Computed values

1. CH3CHCH3* → CH3CCH3* + H* on the Al-terminated Ni2Al3(10-11) surface: r²SCAN+rVV10//rev-vdW-DF2 (remark: not checked against measurements) surface reaction energy ΔE, each adsorbate in its own cell 0.20 eV
2. C2H5* → C2H4* + H* on the Al-terminated NiAl(100) surface: rev-vdW-DF2 (remark: not checked against measurements) surface reaction energy ΔE, each adsorbate in its own cell -0.39 eV
3. N2H4* → NH2NH* + H* over Mo(110) carrying 1.1 PhMe/nm², 1.75 nm² of surface per periodic cell: r²SCAN+rVV10//rev-vdW-DF2 (remark: not checked against measurements) surface reaction energy ΔE, each adsorbate in its own cell -1.44 eV
4. elementary step HCO* → CH* + O* on the Al/Cu-terminated η2-CuAl(001) surface, with cell axes ordered b < c < a: r²SCAN+rVV10//rev-vdW-DF2 (remark: not checked against measurements) surface reaction energy ΔE, each adsorbate in its own cell -1.02 eV
5. surface reaction AlH2Br* → AlHBr* + H* on aluminum-terminated D023-ZrAl3(110): optB88-vdW//rev-vdW-DF2 (remark: this method puts whole depositions too far uphill) surface reaction energy ΔE, each adsorbate in its own cell 0.22 eV
6. reaction Hf(N(CH3)2)4* + H* → Hf(N(CH3)2)3* + HN(CH3)2* on Hf/N-terminated HfN(100): r²SCAN+rVV10//rev-vdW-DF2 (remark: this method puts whole depositions too far uphill) surface reaction energy ΔE, each adsorbate in its own cell 0.42 eV
7. hydrogenated amorphous silicon (a-Si:H) containing 10% hydrogen (H12Si108 supercell), reaction Si-H + CH3OH → Si-OCH3 + H2 of one molecule with one Si-H bond, single Si–H bond (1.5 Å) chosen for a low TS energy, attacked Si with neighbours H at 1.50, Si at 2.35, Si at 2.45, Si at 2.49 Å, leaving H with 1 Si neighbours: r²SCAN on r²SCAN+rVV10 geometries (remark: the same calculation in r2SCAN+rVV10 missed its lab check on reaction energies; a learned potential made the glass; some cells of the glass have a lower form; counted from a lower form of the glass) energy of reaction (referenced to the free gas and pristine glass, with the byproduct desorbed to the gas phase, negative when favorable) -0.49 eV
8. reaction HI* → H* + I* on Rh(111) precovered with 1.9 (MeCp) per nm², 1.57 nm² of surface per periodic cell: r²SCAN+rVV10//rev-vdW-DF2 (remark: not checked against measurements; a bond is so stretched that an adsorbate may be little more than its pieces; includes a transfer of charge that depends on the cell, and is probably overstated; the slab's lower magnetic state isn't used) surface reaction energy ΔE, each adsorbate in its own cell -2.19 eV
9. vitreous TiSi2O6, reaction Si-O + H2O → Si-OH + H-O of one molecule with one Si-O bond, lowest among the bonds of this kind examined: rev-vdW-DF2 on r²SCAN+rVV10 geometries (remark: the same calculation in r2SCAN+rVV10 missed its lab check on reaction energies; a learned potential made the glass; the search is unsure in glasses with a metal) product-state energy with the free molecule plus empty glass as the zero of energy (negative = more stable) -0.91 eV
10. reaction Cu(dmap)* → Cu* + dmap* on Al/Cu-terminated θ-CuAl2(101), dmap: 1-dimethylamino-2-propoxide: rev-vdW-DF2 (remark: this method puts whole depositions too far uphill) surface reaction energy ΔE, each adsorbate in its own cell -0.17 eV
11. cleavage of SiH3CH3* into SiH2CH3* + H* on a tetragonal WSi2(112) slab terminated by Si and pre-covered by 4.8 CH3 per nm², 1.24 nm² of surface per periodic cell: optB88-vdW//rev-vdW-DF2 (remark: not checked against measurements; the surface itself rearranges) surface reaction energy ΔE, each adsorbate in its own cell -0.22 eV
12. the reaction SiHCl3* → SiHCl2* + Cl* on Si-terminated tetragonal MoSi2(112) precovered with 12.1 O per nm², 1.24 nm² cell: r²SCAN+rVV10//rev-vdW-DF2 (remark: not checked against measurements; the surface itself rearranges; the layer has a lower arrangement that the search missed; may include a further rebuilding of the surface) surface reaction energy ΔE, each adsorbate in its own cell -0.06 eV